Simulation summary

monoclinic Au1 Br2 Cl1 K4 (P2/m, no. 10)
functional: PET-OMAD-S (machine-learned potential)
shear modulus (Hill average): 7.45 GPa
Young's modulus (Hill average): 18.84 GPa
Poisson's ratio (Hill average): 0.264
longitudinal speed of sound in a polycrystal: 2.650 km/s
transverse speed of sound in a polycrystal: 1.500 km/s
elastic Debye temperature: 152.7 K

tetragonal Cr1 W1 Zr4 (P4/mmm, no. 123), cell parameters taken from Ta4WCr
functional: HSE
remark: doubtful
magnetic moment: 0.33 μB per atom

BeCuAgGeS4 (I-4)
functional: DFT-LDA
remark: doubtful: it includes the strain energy of another functional's geometry
formation energy: -0.52 eV per atom

Cd2MnI5Cl (Cm)
functional: PBEsol+SOC
magnetic moment: 0.55 μB per atom

AgSc4Zr (P4/mmm)
functional: GGA-PBEsol
phonon-limited resistivity at 300 K: 79.5 μΩ cm

monoclinic Cd2 Pb1 Se3 Sr1 Te1 (Pm, no. 6)
functional: r2SCAN+rVV10
theoretical band gap: 1.44 eV

TiZnB (P-3m1)
functional: r²SCAN
resistivity from phonons at 300 K (in the basal plane): 28.58 μΩ cm
resistivity from phonons at 300 K (along c): 98.44 μΩ cm
electron-phonon coupling constant λ: 0.607
electrons' mean free path at 300 K: 6.269 nm

monoclinic Cd1 Cu2 O4 Si1 (C2/m, no. 12)
functional: r²SCAN
lowest optical phonon at the zone centre (negative if imaginary): 92.86 cm⁻¹
mean electronic relative permittivity: 5.271
long-wavelength refractive index (mean over directions): 2.296

trigonal La1 Lu2 N1 O2 (P-3m1, no. 164)
functional: GGA-PBEsol
formation energy: -2.65 eV per atom

orthorhombic K2 Rb2 S1 Se1 (Pmn2_1, no. 31), -1% biaxial strain parallel to (010)
functional: GGA-PBEsol
static dielectric constant: 8.7

tetragonal silver zinc phosphate (AgZnPO4) (I-4, no. 82), -1.6% biaxial strain parallel to (001)
functional: PBEsol+U
energy relative to the unstrained cell: 1.166 meV/atom
mean in-plane stress, positive in tension: -0.814 GPa

HfV2S4Se2 (P-3m1)
functional: HSE06+D3(BJ)
lowest optical phonon at the zone centre (negative if imaginary): 31.18 cm⁻¹

tetragonal B2 La1 O1 Rh2 (I4/mmm, no. 139), +1.5% [110]/[001] shear strain
functional: GGA-PBEsol
lowest optical phonon at the zone centre (negative if imaginary): 115.3 cm⁻¹

orthorhombic La1 Mo1 N3 (Pmc2_1, no. 26)
functional: SevenNet-l3i5 (machine-learned potential)
elastic Debye temperature: 321.4 K

trigonal La1 Mn1 O6 Sb1 (P312, no. 149)
functional: PBEsol+U
magnetic moment: 0.33 μB per atom

cubic lanthanum hafnate (La2Hf2O7) (Fd-3m, no. 227), cell parameters taken from Lu2Hf2O7
functional: r²SCAN
static dielectric constant: 17.5
experimental value: La2Hf2O7 (pyrochlore, Fd-3m): static permittivity = 22 (298 K, approximate, 25 nm epitaxial film on Si(001), high frequency, C-V accumulation capacitance)

L12 Ni3Ge, +1.6% [111] uniaxial strain, lateral dimensions fixed
functional: DFT-LDA
lowest optical phonon at the zone centre (negative if imaginary): 160.9 cm⁻¹

HfO2 (P42/nmc)
functional: GGA-PBEsol
remark: without LO-TO splitting
highest zone-center phonon: 665 cm⁻¹
experimental value: HfO2 (monoclinic, P21/c): highest zone-centre phonon = 774 cm⁻¹ (highest Raman-active mode, Raman spectroscopy)

tetragonal C1 La1 Si2 W2 (P4/mmm, no. 123)
functional: OFR2
density of states within about 0.2 eV of the Fermi level: 0.401 states/eV per atom

orthorhombic molybdenum diphosphide (MoP2) (Cmc2_1, no. 36)
functional: GGA-PBEsol
lowest optical phonon at the zone centre (negative if imaginary): 217.2 cm⁻¹

monoclinic Pt2 S3 Se5 Ti2 (Pm, no. 6)
functional: rVV10
shortest distance from S to its first shell of neighbours: 2.446 Å
longest distance from S to its first shell of neighbours: 2.456 Å

MoRhAg (Imm2)
functional: HSE
density of states within about 0.2 eV of the Fermi level: 0.508 states/eV per atom
mean Fermi velocity: 5.134 10⁵ m/s
shear modulus (Hill average): 94.65 GPa
Young's modulus (Hill average): 247.1 GPa
Poisson's ratio (Hill average): 0.305
longitudinal speed of sound in a polycrystal: 5.470 km/s

ZrSe5 (Cmcm)
functional: SCAN+rVV10
volume: 26.3 Å³ per atom

cubic Nb2 V1 W1 (Fm-3m, no. 225)
functional: HSE
theoretical band gap: 0.00 eV